DFT results

interstitial N at the coincidence interface of Al-terminated θ-CuAl2(001) with O-terminated α-quartz SiO2(0001), most stable site, one solute atom per 1.08 nm², matched at 3:5 surface cells, rotated by 15°, SiO2 strained by 3.5% and -0.4% / DFT-r2SCAN (remark: an idealized interface, with no sites tried inside the SiO2; the partner has distorted) / distance from the N solute to the nearest Al atom 1.82 angstrom / distance from the N solute to the nearest Cu atom 2.00 angstrom / site volume of the N solute from Voronoi tessellation 12.2 Å³
interstitial nitrogen at the commensurate interface between Al₃Sc(111) and the titanium-terminated TiN(111) surface, solute at its lowest-energy site, one per 0.87 nm², with TiN strained -3.4% and -3.4% to fit a 1:4 surface-cell match at 0° rotation / DFT-r2SCAN (remark: an idealized interface, with no sites tried inside the TiN) / distance from the N solute to the nearest Al atom 1.96 angstrom / distance from the N solute to the nearest Ti atom 2.07 angstrom / distance from the N solute to the nearest Sc atom 2.11 angstrom / shortest N–N interatomic distance involving the solute 2.60 angstrom / site volume of the N solute from Voronoi tessellation 8.6 Å³
interstitial nitrogen at the coincidence boundary between IrAl(110) and the Ta-terminated (0001) surface of WC-type TaN, solute at its lowest-energy site, one per 1.14 nm², with TaN strained -0.4% and -4.2% to fit a 9:16 surface-cell match at 5.9° rotation / DFT-r2SCAN (remark: an idealized interface, with no sites tried inside the TaN) / distance from the N solute to the nearest Al atom 1.87 angstrom / distance from the N solute to the nearest Ta atom 2.03 angstrom / distance from the N solute to the nearest Ir atom 2.09 angstrom / Q_Bader(N solute) -1.80 e / site volume of the N solute from Voronoi tessellation 9.3 Å³
interstitial N solute at the [001] Σ5 (310) symmetric tilt grain boundary in L1₂-structured Al₃Sc, most stable solute configuration, Γ = 1/1.06 atoms/nm² / DFT-r2SCAN / distance from the N solute to the nearest Al atom 1.92 angstrom / distance from the N solute to the nearest Sc atom 2.27 angstrom / site volume of the N solute from Voronoi tessellation 10.3 Å³